At the r2SCAN+rVV10 level, K$_4$NaBi$_{11}$Fe$_{12}$O$_{38}$ (I-4m2) shows a noncollinear (NCL) energy gain ΔE vs. the lowest collinear (CL) state of 7.8 meV per magnetic atom, a frozen-geometry noncollinear (NCL) energy gain of 6.0 meV per magnetic atom, an energy gain of noncoplanar order over the lowest coplanar or collinear state of 0.8 meV per magnetic atom, a stabilization energy of the most stable spin configuration found, collinear or not, relative to the trial's own configuration of 7.8 meV per magnetic atom, a relative spin angle θ for the closest neighbors that are not collinear of 129 ° and a m$_{net}$ per magnetic atom (spins free to rotate) of 0.00 μ_B.

At the r2SCAN+U level, V$_3$O$_4$ (I4$_1$md) shows a noncollinear (NCL) energy gain ΔE vs. the lowest collinear (CL) state of 0.0 meV per magnetic atom, a frozen-geometry noncollinear (NCL) energy gain of 0.0 meV per magnetic atom, an energy gain of noncoplanar order over the lowest coplanar or collinear state of 0.0 meV per magnetic atom, a stabilization energy of the most stable spin configuration found, collinear or not, relative to the trial's own configuration of 0.0 meV per magnetic atom, a m$_{net}$ per magnetic atom (spins free to rotate) of 0.00 μ_B and a μ₀M (noncollinearity allowed) of 0.00 T.

At the DFT-r2SCAN level, Mn$_2$AlGe (P4/mmm) shows a noncollinear (NCL) energy gain ΔE vs. the lowest collinear (CL) state of 58.3 meV per magnetic atom, a frozen-geometry noncollinear (NCL) energy gain of 52.5 meV per magnetic atom, an energy gain of noncoplanar order over the lowest coplanar or collinear state of 0.0 meV per magnetic atom, a stabilization energy of the most stable spin configuration found, collinear or not, relative to the trial's own configuration of 58.3 meV per magnetic atom, a relative spin angle θ for the closest neighbors that are not collinear of 86 ° and a m$_{net}$ per magnetic atom (spins free to rotate) of 0.00 μ_B.

At the DFT-r2SCAN level, Fe3IrO6 (Ia-3) shows a noncollinear (NCL) energy gain ΔE vs. the lowest collinear (CL) state of 18.4 meV per magnetic atom, a frozen-geometry noncollinear (NCL) energy gain of 21.7 meV per magnetic atom, an energy gain of noncoplanar order over the lowest coplanar or collinear state of 3.7 meV per magnetic atom, a stabilization energy of the most stable spin configuration found, collinear or not, relative to the trial's own configuration of 18.4 meV per magnetic atom, a relative spin angle θ for the closest neighbors that are not collinear of 120 ° and a m$_{net}$ per magnetic atom (spins free to rotate) of 0.00 μ_B.